## γ-bismuth triborate
DFT-r2SCAN results
convex hull distance ΔE_hull: 0.0 meV atom⁻¹
E_coh per atom: 6.09 eV/atom
calculated density: 6.17 g/cc
formation energy E_f calculated with spin–orbit coupling (SOC): -2.252 eV/atom
experimental value: BiB3O6 (C2): density = 4.896 g/cm³

## HfTi2Sn (P4/mmm)
DFT-r2SCAN results
imaginary dielectric function ε_2 (interband only) at 0.5 eV: 42
imaginary dielectric function ε_2 (interband only) at 0.75 eV: 39
imaginary dielectric function ε_2 (interband only) at 1 eV: 35
imaginary dielectric function ε_2 (interband only) at 1.25 eV: 28
imaginary dielectric function ε_2 (interband only) at 1.5 eV: 21
imaginary dielectric function ε_2 (interband only) at 2 eV: 19

## LaNiAuAl2 (P4/nmm)
DFT-r2SCAN results
La 5d electron count per atom (filled states): 2.2
occupied La 5d band centre relative to E_F: -2.47 eV
La 4f electron count per atom (filled states): 0.2
occupied La 4f band centre relative to E_F: -1.82 eV
Ni 3d electron count per atom (filled states): 8.9
occupied Ni 3d band centre relative to E_F: -1.93 eV

## ScMoGe (P4/nmm)
DFT-r2SCAN results
electronic DOS at the Fermi energy: 0.73 per eV per atom

## CsYSe2 (P6_3/mmc)
r2SCAN+rVV10 results
electron band mass: 0.50 mₑ

## Y5Ga2Ge (I4/mcm)
DFT-r2SCAN results
minimum Ga–Ga interatomic distance: 2.72 Å
shortest Y–Ga distance: 3.03 Å
shortest Y–Ge distance: 3.19 Å

## CsK2AsF6 (P21/c)
DFT-r2SCAN results
m_e* at 3° from a: 1.4 mₑ
electron effective mass along the b axis: 2.0 mₑ
electron effective mass at 3° from c*: 6.2 mₑ

## yttrium oxide (Pbca)
DFT-r2SCAN results
a-axis electron effective mass: 1.3 mₑ
electron effective mass along the b axis: 2.2 mₑ
electron m* (∥ c): 3.4 mₑ

## Ca5Pd2Au2 (Cmce)
DFT-r2SCAN results
worst-axis ρ_0λ: 27.4 ×10⁻¹⁶ Ω m²

## Ba(H2Se)(SeH)2 (Pmc2_1)
r2SCAN+rVV10 results
convex hull distance ΔE_hull: 8 meV atom⁻¹
E_coh per atom: 3.09 eV/atom
calculated density: 3.87 g/cc

## Eu2AsI (R-3m)
r2SCAN+rVV10 results
reflectance at a wavelength of 450 nm: 25 %
reflectance at a wavelength of 550 nm: 24 %
reflectance at a wavelength of 633 nm: 23 %
reflectance at a wavelength of 650 nm: 23 %

## MnPt6Sn (P4/mmm)
DFT-r2SCAN results
formation energy: -0.4 eV/atom